First-principles data

PBE predicts that FeGe3SeSTe2 in Pm (remark: not the ground state) has a mean distance between the iron site and the 6 closest atoms of 2.811 angstrom.
PBEsol gives rutile FeF2 in P42/mnm (lattice fixed to that of MnF2) a mean distance between the iron site and the 6 closest atoms of 2.124 angstrom.
PBE predicts that H2FeSeO5 in C2/c has a mean distance between the iron site and the 6 closest atoms of 2.129 angstrom.
PBE gives BiFe2SbO6 in Cm a mean distance between the iron site and the 6 closest atoms of 2.193 angstrom.